Simulation summary

interstitially incorporated Cu in amorphous AlN (charge +1, mean over cells) was studied in r²SCAN (remark: a learned potential made the glass), where its Q_Bader(Cu) at the saddle point of the migration path equals 0.31 e, its M_tot at the migration TS equals 0 μB, its shortest interatomic distance to Cu at the migration transition state equals 1.95 Å and its elastic strain energy of the glass network at the migration transition state equals 2.12 eV. Within RPBE on rescaled rev-vdW-DF2 geometries, a single Hf-for-Si substitution in the terminating Ni/Si plane of NiSi(111) (axes b < a < c) (remark: the same calculation in rev-vdW-DF2 missed its lab check on pure metals) is found to have an E_sub (Hf replacing Si, solid Hf and Si as references) of 0.06 eV and a segregation energy E_seg with respect to the same type of site at a depth of 4.9 Å (negative if this site is favoured) of -0.43 eV. Mg and Ti co-doped wurtzite GaN (16.7% and 16.7% of cation sites, respectively) (stress-free, one quasi-random Ga32Mg8Ti8N48 cell, lowest unconstrained path found for polarization reversal in 48 formula units) was studied in GGA-PBEsol (remark: not checked against measurements), where its ferroelectric switching barrier equals 87.0 meV per formula unit. Within r²SCAN, a Zn atom (bonded to 4 O; to 5 O without the defect; 2.32 Å from the defect) at an O vacancy holding two H (charge 0; as two H on metals; the missing O was bonded to 1 In, 1 Ga and 2 Zn; nearest metals Zn at 1.7 Å, Ga at 1.9 Å, Zn at 2.3 Å, In at 2.4 Å and Zn at 3.5 Å) in amorphous indium gallium zinc oxide with an atomic ratio of In:Ga:Zn = 1:3:2 (remark: such values missed their lab check; a learned potential made the glass) is found to have a C_Q (e²qQ/h) of ⁶⁷Zn of 27.6 MHz and an asymmetry parameter η of the electric field gradient tensor of 0.74. Within B2GP-PLYP-D3(BJ)//ωB97X-D3(BJ), the gas-phase reaction e + AsFCl → AsCl + F⁺ + 2e (remark: not checked against measurements) is found to have a thermochemical threshold at 0 K of 21.69 eV. the niobium adatom on the silicon-terminated (10-10) face of C40-phase NbSi2 (top atoms shifted to the lowest form found in the cut's own cell) was studied in r²SCAN + transition-state theory with r²SCAN vibrations (remark: this method missed its lab check on pure metals' adatoms; its lowest form is Nb on Si's site plus Si adatom; a lower path may exist; uses lower magnetic states in which it wasn't relaxed), where its log10[D_d (cm²/s)] across [010] at T = 300 °C equals -18.2, its log10 of the surface diffusion coefficient for mass transport times layer thickness, δD_s in cm³/s, at 100 °C across [010] for the stoichiometric crystal equals -55.6, its log10 of the surface diffusion coefficient for mass transport times layer thickness, δD_s in cm³/s, at 300 °C across [010] for the stoichiometric crystal equals -39.3 and its log10 of the surface diffusion coefficient for mass transport times layer thickness, δD_s in cm³/s, at 400 °C across [010] for the stoichiometric crystal equals -34.7. Within RPBE//rev-vdW-DF2, the reaction AlH2(acac)* → AlH2* + acac* on Al/Rh-terminated RhAl(110) (acac: acetylacetonate) (remark: the barrier may be too low, as DFT didn't follow the whole path) is found to have an activation energy from the adsorbed reactant of 4.20 eV and an apparent activation energy relative to the gas-phase reactant of 1.90 eV. Within r²SCAN ΔSCF, a hydroxyl's O at interstitial H (charge +1) in amorphous ternary oxide containing indium and zinc in a mole ratio of 1 to 2 (remark: a learned potential made the glass; some sites aren't minima in HSE06; some sites include a lasting rearrangement of the glass) is found to have a 1σ width of the O 1s core-level shift (CLS) distribution for 8 sites of 0.40 eV. The band of the bend of OH bonded to three Zn (the higher in wavenumber of 2 such; 9 modes per cell) on hydroxylated (0001) face of wurtzite-phase ZnO with bridging OH at an areal density of 5.6 nm⁻² (1.1 nm² cell) was studied in r²SCAN+rVV10 (remark: such values missed their lab check in r2SCAN+rVV10; the slab has an unscreened polarization field), where its intensity-weighted band center in the harmonic approximation equals 590 cm-1 and its harmonic wavenumber after deuteration (H → D) equals 442 cm-1. gaseous W(PF3)3 (name: tris(trifluorophosphine)tungsten) was studied in ωB97M-V//ωB97X-D3(BJ), where its W 5d character of the vertically ionized orbital equals 75 %, its P 3p character of the vertically ionized orbital equals 11 %, its F 2p character of the vertically ionized orbital equals 8 %, its vacated-MO fraction outside the free atoms' occupied AO shells (vertical ionization) equals 4 % and its r.m.s. radius of the orbital that loses an electron on vertical ionisation equals 1.6 Å. A Si atom (bonded to 3 H, and to 3 Cu of the surface) of intact adsorbed SiH3 on clean Cu(111) surface (coverage 1.14 per nm²) was studied in RPBE ΔSCF on r²SCAN+rVV10 geometries (remark: its lab check passed, but had no case like this), where its Si 2p3/2 BE (vs. E_F, one-point calibration to experiment) equals 99.64 eV. Within r²SCAN-D4//ωB97X-D3(BJ), gaseous TaCl4(OPh) (name: tetrachloro(phenoxo)tantalum) (remark: not checked against measurements) is found to have a first vertical ionization energy of 8.80 eV, an ionization energy (adiabatic) of 8.27 eV, an electron affinity (vertical) of 1.48 eV, an adiabatic electron affinity E_ea of 2.00 eV and a vertical electron detachment energy of the anion of 2.31 eV. Within HSE06 ΔSCF on r²SCAN geometries, a Zn atom (with a share of the trapped electrons; neighbours O at 2.00, 2.02 and 2.14 Å; nearest metal Ga at 2.45 Å; 2.73 Å from the defect) at interstitial H (charge -1; as a hydroxyl; nearest metals Ga at 2.5 Å, Ga at 2.6 Å, Ga at 2.6 Å, Ga at 2.6 Å and In at 2.6 Å) in amorphous indium gallium zinc oxide with an atomic ratio of In:Ga:Zn = 1:2:1 (remark: not checked against measurements; a learned potential made the glass; metals trap two of the electrons, and in HSE06 such forms are almost never as stable as charge +1; without the cell's charged background, about 0.2 eV higher per unit of positive charge) is found to have a Zn 2p XPS binding energy shift vs. the mean over Zn atoms in the defect-free film of -0.39 eV. Within RPBE on rescaled rev-vdW-DF2 geometries, O in place of one Si atom in the top plane of the Si-terminated hexagonal MoSi2(10-11) surface (O relaxes off the site) (remark: the same calculation in rev-vdW-DF2 missed its lab check on pure metals; metastable, as the impurity lies lower away from the site) is found to have a substitution energy ΔE_sub (O reservoir: H2O gas minus H2, Si reservoir: solid Si) of 0.54 eV and a segregation energy E_seg with respect to the same type of site at a depth of 4.5 Å (negative if this site is favoured) of -2.89 eV. Within ωB97M-V//ωB97X-D3(BJ), gaseous InH2(NHtBu) (name: (tert-butylamido)dihydridoindium) (remark: not checked against measurements) is found to have a first vertical ionization energy of 8.21 eV, an ionization energy (adiabatic) of 7.65 eV, an adiabatic electron affinity E_ea of 0.39 eV and a vertical electron detachment energy of the anion of 1.16 eV. cerium-doped Hf0.25Zr0.75O2, orthorhombic, space group Pbcn (No. 60), 3.12% cation-site doping (stress-free, one quasi-random Zr24Hf7CeO64 cell) was studied in r²SCAN+rVV10 (remark: not checked against measurements), where its energy referenced to the polar Pca21 structure equals 97.8 meV per formula unit. Within HSE06 at r²SCAN's lattice, interstitial C in β-Si3N4 (P63/m) (charge +3, Cs symmetry, local vibrational mode: the 2nd highest of 3) is found to have a harm. freq. of 1266 cm-1. Interstitial chromium in B3 AlP (in the growth that favours it most, with chemical potentials relative to the elements of -0.06 eV for Cr) was studied in r²SCAN with HSE06 band edges (remark: a lower state may be missing; the defect may not keep this charge in a larger cell; an unsure finite-size correction; not checked against measurements), where its formation energy at the VBM for charge state +3 equals 0.30 eV. cleavage of the SiO–OH bond in gas-phase SiO(OH) was studied in CCSD(T)//ωB97X-D3(BJ) (remark: not checked against measurements), where its BDE at 0 K equals 2.55 eV. the reaction Co(iPr-dad)* → Co* + iPr-dad* on Al/Co-terminated CoAl(110) (iPr-dad: 1,4-diisopropyl-1,4-diazabutadiene) was studied in RPBE//rev-vdW-DF2 (remark: this method puts whole depositions too far uphill; may include the slab's own magnetism; the program warned about an electronic state), where its energy of reaction with all species adsorbed separately equals -0.55 eV. Within r²SCAN-D4//ωB97X-D3(BJ), gaseous Fe(dmbd)⁻ (sextet, anion of: (2,3-dimethylbutadiene)iron) (remark: the quartet is spin-contaminated, so the true gap may differ much; a ground state's spin is unsure; the ion may have a lower form) is found to have a ΔE_elec (quartet − sextet) of 0.06 eV. CH3CH2CH3 on Si-terminated NiSi2(111) was studied in optB88-vdW//rev-vdW-DF2 (remark: the same calculation in rev-vdW-DF2 missed its lab check), where its E_ads (negative if bound) equals -0.37 eV and its formation energy w.r.t. CH4(g) + H2(g) equals 0.97 eV. one Cl atom replacing one O atom in a-InGaZnO4 cooled at a rate of 270 K ps⁻¹ (charge +1, as a chloride ion, with Cl bonded to Ga at 2.21 Å, Ga at 2.29 Å, Zn at 2.81 Å, In at 2.97 Å) was studied in r²SCAN (remark: a learned potential made the glass), where its ω_max of the defect (harmonic, host fixed) equals 357 cm-1 and its AIM charge q(Cl) of that atom equals -0.62 e. Within optB88-vdW//rev-vdW-DF2, Ni(EtCp)2 adsorbed on Al/Ni-terminated NiAl(110) precovered with 12.2 Al per nm² (1.64 nm² cell) (remark: the same calculation in rev-vdW-DF2 missed its lab check on clean surfaces) is found to have an E_ads (negative if bound) of -1.70 eV. Migration of the hydrogen interstitial in rock-salt CTi (Fm-3m) (path: the lowest for long-range travel) was studied in r²SCAN (remark: not checked against measurements), where its minimum eigenvalue of ΔP_ij = P_ij(saddle) − ⟨P_ij(ground state)⟩, averaged over orientations, P being the elastic dipole tensor (positive for expansion) equals -2.5 eV, its ΔP_2 (ΔP_1 ≤ ΔP_2 ≤ ΔP_3), principal values of the saddle-point elastic dipole minus the orientation-averaged ground-state dipole, positive = expansive equals -1.6 eV and its max. principal value of the migration dipole tensor, transition state minus orientational average of the ground state (> 0 for expansion) equals -1.6 eV. An In atom (neighbours O at 2.16, 2.19, 2.22, 2.22, 2.25 and 2.31 Å; nearest metal Zn at 3.33 Å; 5.82 Å from the defect) at an O vacancy (charge +1; the missing O was bonded to 4 In; nearest metals In at 1.9 Å, In at 2.2 Å, In at 2.7 Å, In at 2.7 Å and Zn at 3.1 Å) in amorphous ternary oxide containing indium and zinc in a mole ratio of 1 to 1 was studied in LAK on r²SCAN geometries (remark: not checked against measurements; a learned potential made the glass; it may ionize in a larger cell; the isotropic part lacks core polarization; this form is never the stable one in HSE06), where its A_iso(¹¹⁵In) equals 83.0 MHz, its principal hyperfine parameter A_ii of ¹¹⁵In (smallest in magnitude) equals 82.0 MHz, its A_mid(¹¹⁵In) (hyperfine principal value of intermediate magnitude) equals 82.0 MHz and its ¹¹⁵In A-tensor principal value (largest by absolute value) equals 86.0 MHz. 6-atom Mo nucleus on an Ir(111) substrate (unreacted with the surface) was studied in GGA-PBEsol (remark: the same calculation in r2SCAN+rVV10 missed its lab check), where its energy of the heaped or upright form less the flat-lying form equals 0.82 eV. CHNH* dissociation to CNH* and H* on C54-phase TiSi2(131) with mixed Si/Ti termination (indexed with a < b < c) was studied in r²SCAN+rVV10//rev-vdW-DF2 (remark: the same calculation in rev-vdW-DF2 missed its lab check), where its activation energy from the adsorbed reactant equals 0.92 eV. Within r²SCAN, an O atom (bonded to 1 In and 3 Zn; 3.18 Å from the defect) at an O vacancy (charge +2; the missing O was bonded to 1 In, 1 Ga and 1 Zn; nearest metals Ga at 1.9 Å, In at 2.1 Å, Zn at 2.3 Å, Zn at 3.2 Å and Zn at 3.3 Å) in amorphous In-Ga-Zn oxide (In:Ga:Zn = 1:1:4) (remark: not checked against measurements; a learned potential made the glass; includes a lasting rearrangement of the glass; without the cell's charged background, about 0.2 eV higher per unit of positive charge; with the core hole its sign may differ) is found to have an initial-state O 1s binding energy relative to the average for oxygen in the defect-free film of 0.36 eV and an O 1s BE shift (initial state only, same atom, defective minus pristine) of 0.18 eV. The carbon-gold pair (C_Si–Au_Si) in diamond cubic Si (charge -1, spin 1, about C3v symmetry, nucleus: Si with 4 Si at 2.36 Å, 7.69 Å from the atom with the most spin, mean of 6 alike) was studied in HSE (remark: the isotropic part lacks core polarization), where its ²⁹Si a_iso equals -4.02 MHz and its ²⁹Si anisotropic hyperfine parameter b (with A∥ = a + 2b) equals -0.90 MHz. CH2CHCH2* dissociation to CH2CHCH* + H* at the (0001) surface of ruthenium was studied in harmonic transition-state theory on RPBE//rev-vdW-DF2, where its log₁₀ of the forward rate constant k_f (s⁻¹) at 200 °C equals 10.2, its log₁₀ of the forward rate constant k_f (s⁻¹) at 300 °C equals 10.7, its log₁₀ of the forward rate constant k_f (s⁻¹) at 400 °C equals 11.0 and its 300 °C reverse rate constant per site at unit coverages, log10(k/s⁻¹) equals 7.7. Within rev-vdW-DF2//r²SCAN+rVV10, the reaction O-H* + Ru(dmbd)(CO)3 → O-Ru(CO)3(dmbd·H)* (Ru(dmbd)(CO)3 = tricarbonyl(2,3-dimethylbutadiene)ruthenium) on amorphous Ta2O5 with 4.7×10¹⁴ OH/cm² (1.27 nm² cell) (remark: not checked against measurements; one patch of a glass that a learned potential made; the slab has a lower form) is found to have a reaction energy to the adsorbed products relative to the separated reactants (annealed surface) of -1.00 eV.